DFT results

At the HSE06 with r2SCAN's spin-orbit shift level, LaOCl on WTe2 shows a calculated lower sheet's gap of 1.14 eV and a calculated upper sheet's gap of 5.90 eV.